When barium tetragermanate (P321) is calculated with r2SCAN, the elastic stiffness constant C11 is 156 GPa, the elastic stiffness constant C12 is 68.8 GPa, the elastic stiffness constant C13 is 65.1 GPa, the elastic stiffness constant C33 is 183 GPa, the elastic stiffness constant C44 is 52.2 GPa and the elastic stiffness constant C14 is 3.8 GPa.
We ran r2SCAN on RbOH·H2O (Cmc21) and found that its elastic stiffness constant C44 is 8.7 GPa, its elastic stiffness constant C55 is 6.2 GPa and its elastic stiffness constant C66 is 22.3 GPa.
We ran r²SCAN+U and HSE06 on Sr3ZrV2O9 (C2) and found that its elastic stiffness constant C11 is 297 GPa, its elastic stiffness constant C12 is 94.9 GPa, its elastic stiffness constant C13 is 100 GPa, its elastic stiffness constant C22 is 298 GPa, its elastic stiffness constant C23 is 103 GPa and its elastic stiffness constant C33 is 291 GPa.
When MgMnTi(PO4)3 (Cc) is calculated with PBEsol+U, the elastic stiffness constant C44 is 58.7 GPa, the elastic stiffness constant C55 is 46.1 GPa, the elastic stiffness constant C66 is 52.1 GPa, the elastic stiffness constant C15 is 1.3 GPa, the elastic stiffness constant C25 is 16.3 GPa and the elastic stiffness constant C35 is 21.4 GPa.
We ran r2SCAN on gallium vanadate (Pnc2) and found that its elastic stiffness constant C11 is 385 GPa, its elastic stiffness constant C12 is 153 GPa, its elastic stiffness constant C13 is 134 GPa, its elastic stiffness constant C22 is 311 GPa, its elastic stiffness constant C23 is 137 GPa and its elastic stiffness constant C33 is 276 GPa.
We ran r²SCAN+rVV10 and r²SCAN on Ga2TeSeS (Cc) and found that its elastic stiffness constant C11 is 62.4 GPa, its elastic stiffness constant C12 is 17.8 GPa, its elastic stiffness constant C13 is 12.2 GPa, its elastic stiffness constant C22 is 52.1 GPa, its elastic stiffness constant C23 is 18.8 GPa and its elastic stiffness constant C33 is 87.6 GPa.
When Sr2MgBi2 (Cmc21) is calculated with r²SCAN+rVV10 and r²SCAN, the elastic stiffness constant C11 is 75.2 GPa, the elastic stiffness constant C12 is 24.8 GPa, the elastic stiffness constant C13 is 22.9 GPa, the elastic stiffness constant C22 is 56.2 GPa, the elastic stiffness constant C23 is 21.4 GPa and the elastic stiffness constant C33 is 31.5 GPa.
We ran r2SCAN on Zn2VO3(PO4) (Cm) and found that its elastic stiffness constant C46 is -17.4 GPa.